Calculated properties

Calculations on ZnAgCl3 (space group No. 36) with LDA (remark: doubtful) yield a hole effective mass m_h* harmonically averaged over directions of 2.085 m0.
Calculations on Na2AlGaS4 (space group I-4) with r²SCAN yield a hole effective mass m_h* harmonically averaged over directions of 0.755 m0.
With MS1, we obtain for AlGaSb2 (space group No. 26) a hole effective mass m_h* harmonically averaged over directions of 0.140 m0.
With LDA, we obtain for CaHAs (space group Pnma) a hole effective mass m_h* harmonically averaged over directions of 0.245 m0, a shear modulus (VRH average) of 27.55 GPa, a modulus of elasticity (Hill average) of 68.96 GPa, an isotropic Poisson ratio (VRH) of 0.252 and a polycrystalline P-wave velocity of 4.793 km s⁻¹.
With vdW-DF, we obtain for PtSnHfSe6 (space group No. 149) a hole effective mass m_h* harmonically averaged over directions of 1.044 m0.
With GGA-PBEsol, we obtain for NaBrCl2 (space group No. 166) a hole effective mass m_h* harmonically averaged over directions of 1.545 m0.
With r²SCAN, we obtain for Zn7SeS5Te (space group No. 8) a hole effective mass m_h* harmonically averaged over directions of 0.401 m0, a maximum zone-centre phonon frequency ω_max of the modelled cell of 331.6 cm^-1 and an E_mix (ref. Zn7Se6Te and Zn7S6Te, both Imm2) of 2.076 meV per atom.
With LDA, we obtain for TaCs2OBrCl4 (space group No. 107) a hole effective mass m_h* harmonically averaged over directions of 0.925 m0 and an E_mix (ref. Cs2TaOCl5 and Cs2TaOBr5, both I4mm) of 1.653 meV per atom.
Calculations on NaK3S2 (space group No. 115) with MGGAC yield a hole effective mass m_h* harmonically averaged over directions of 3.698 m0.
With r²SCAN, we obtain for Ca6STeSe4 (space group No. 12) a hole effective mass m_h* harmonically averaged over directions of 0.467 m0.
With LDA, we obtain for GaBAl4N6 (space group No. 8) a hole effective mass m_h* harmonically averaged over directions of 0.654 m0.
With GGA-PBEsol, we obtain for Mg2SiGeN4 (space group Pc) a hole effective mass m_h* harmonically averaged over directions of 1.653 m0, a shear modulus (VRH average) of 93.07 GPa, a modulus of elasticity (Hill average) of 235.3 GPa, a maximum zone-centre phonon frequency ω_max of the modelled cell of 874.2 cm^-1, an E_mix (ref. MgSiN2 and MgGeN2, both Pna21) of 2.700 meV per atom and an isotropic Poisson ratio (VRH) of 0.264.
Calculations on Al2Se5 (space group No. 12) with LDA yield a hole effective mass m_h* harmonically averaged over directions of 0.720 m0.
Calculations on NaBaHgSb (space group F-43m) with r²SCAN yield a hole effective mass m_h* harmonically averaged over directions of 0.979 m0.
Calculations on Li2Be2PBi (space group No. 99) with PBEsol+D3 yield a hole effective mass m_h* harmonically averaged over directions of 0.229 m0.
With GGA-PBEsol, we obtain for In2LiSbTe2 (space group No. 119) a hole effective mass m_h* harmonically averaged over directions of 0.144 m0, a shear modulus (VRH average) of 13.13 GPa, a modulus of elasticity (Hill average) of 34.45 GPa, an elastic modulus C11 of 59.37 GPa and an elastic modulus C12 of 15.39 GPa.
Calculations on Al4P2AsSb (space group No. 25) with mTASK yield a hole effective mass m_h* harmonically averaged over directions of 0.365 m0.
Calculations on BiAg2LiCl6 (space group No. 146) with GGA-PBEsol (remark: doubtful) yield a hole effective mass m_h* harmonically averaged over directions of 1.957 m0.
Calculations on Sn2PdTeS4Se (space group P1) with r2SCAN+D3(BJ) yield a hole effective mass m_h* harmonically averaged over directions of 0.504 m0.
With GGA-PBEsol, we obtain for O3-NaCoO2 (space group R-3m) a hole effective mass m_h* harmonically averaged over directions of 4.274 m0, a shear modulus (VRH average) of 93.16 GPa, a modulus of elasticity (Hill average) of 232.2 GPa, an elastic modulus C11 of 334.5 GPa, an elastic modulus C12 of 94.35 GPa and an elastic modulus C13 of 78.05 GPa.
Calculations on Ga5Al3P8 (space group P3m1) with GGA-PBEsol yield a hole effective mass m_h* harmonically averaged over directions of 0.310 m0, a shear modulus (VRH average) of 48.78 GPa, a modulus of elasticity (Hill average) of 123.0 GPa, an elastic modulus C11 of 157.3 GPa and an elastic modulus C12 of 56.44 GPa.
Calculations on AlGa2PAs2 (space group No. 156) with GGA-PBEsol yield a hole effective mass m_h* harmonically averaged over directions of 0.145 m0, a shear modulus (VRH average) of 44.51 GPa, a modulus of elasticity (Hill average) of 111.6 GPa, an elastic modulus C11 of 143.7 GPa and an elastic modulus C12 of 46.41 GPa.
Calculations on MgScNS (space group P4/mmm) with GGA-PBEsol yield a hole effective mass m_h* harmonically averaged over directions of 0.315 m0, a shear modulus (VRH average) of 91.47 GPa, a modulus of elasticity (Hill average) of 220.7 GPa, an elastic modulus C11 of 295.9 GPa and an elastic modulus C12 of 70.12 GPa.
Calculations on Hf2Pt2GeSn (space group No. 160) with MGGAC yield a hole effective mass m_h* harmonically averaged over directions of 0.385 m0.
Calculations on HgAgNaSiTe4 (space group No. 82) with r²SCAN (remark: doubtful: two programs disagree under PBEsol) yield a hole effective mass m_h* harmonically averaged over directions of 0.440 m0.
With SCAN, we obtain for GaNaGeSe4 (space group No. 82) a hole effective mass m_h* harmonically averaged over directions of 0.750 m0.
Calculations on SrSiP2 (space group I-42d) with r²SCAN yield a hole effective mass m_h* harmonically averaged over directions of 0.423 m0 and a maximum zone-centre phonon frequency ω_max of the modelled cell of 489.0 cm^-1.
With rev-vdW-DF2, we obtain for BiAg5Ba2Se2S4 (space group No. 12) a hole effective mass m_h* harmonically averaged over directions of 0.939 m0.
Calculations on Sn3P4 (space group No. 215) with MGGAC yield a hole effective mass m_h* harmonically averaged over directions of 0.459 m0.
With r²SCAN, we obtain for KMgBN2 (space group I-4m2) (remark: doubtful) a hole effective mass m_h* harmonically averaged over directions of 3.089 m0.
With r2SCAN+rVV10, we obtain for BaCa2F6 (space group Immm) (remark: doubtful) a hole effective mass m_h* harmonically averaged over directions of 3.296 m0.
With r2SCAN+rVV10+SOC, we obtain for Pb4SrBaTe6 (space group No. 12) a hole effective mass m_h* harmonically averaged over directions of 0.162 m0.